DFT results

1. Pb2P2Se6 (lead hexaselenohypodiphosphate) [R-3]: r2SCAN meta-GGA volume 29.4 Å³/atom
2. CdYAg2CsTe4 [Pnma], temperature: 300: Boltzmann equation in PET-MAD, on a structure that the potential relaxed and DFT didn't mean width of the phonons, as a share of their frequency, at 300 K by the Boltzmann equation in a learned potential 18.40 %
3. MgGa2O4 (magnesium gallate) [Fd-3m], temperature: 300, mass of: Ga, mass: 52.0: Boltzmann equation in PET-OMat, on a structure that the potential relaxed and DFT didn't, with Ga's mass set to 52 share of the lattice thermal conductivity that is tunnelling between modes at 300 K by the Boltzmann equation in a learned potential, with one element's mass changed 4.66 %, share of the heat-carrying phonons' scattering that is by four-phonon collisions at 300 K by the Boltzmann equation in a learned potential, with one element's mass changed 2.7 %, free path beyond which half of the heat is carried at 300 K by the Boltzmann equation in a learned potential, with one element's mass changed 72.6 nm, lattice thermal conductivity along a at 300 K by the Boltzmann equation in a learned potential, with one element's mass changed 18.67 W/(m K), lattice thermal conductivity along b at 300 K by the Boltzmann equation in a learned potential, with one element's mass changed 18.67 W/(m K), lattice thermal conductivity along c at 300 K by the Boltzmann equation in a learned potential, with one element's mass changed 18.67 W/(m K)
4. Tl4Si2Te5Se [C2]: strained cells' levels (r2SCAN, without spin-orbit coupling) electrons' deformation potential 1.1 eV